Computed values

DFT (PBE) run on WMoSi4(100) surface [C2/m], film 15.8 angstroms in thickness finished: electronic density of states near the Fermi level (within about 0.2 eV) = 0.310 states/eV per atom
PW91 run on Ruddlesden-Popper Ba2SnO4(001) surface, film 6.6 angstroms in thickness (remark: doubtful: it includes the strain energy of another functional's geometry) finished: specific surface energy = 0.40 J m-2
PBE+D3(BJ) run on HfZrTiSe6 [P3m1], neutral Se vacancy (site 6 of 6), 36-atom cell, from the pure elements finished: defect formation energy = 2.76 eV
optB88-vdW run on ZrSSe [P-6m2], neutral vacancy on the S sublattice, 24-atom cell, μ_i = μ_i(pure element) (remark: doubtful: it includes the strain energy of another functional's geometry) finished: defect formation energy = 2.33 eV